Computed values

Compound  Space group  Functional  Energy of mixing from Be3HgS4 and Be3CdS4 in the P-43m structure [meV/atom]
ordered Be3Cd0.5Hg0.5S4  F-43m  HSE  -0.021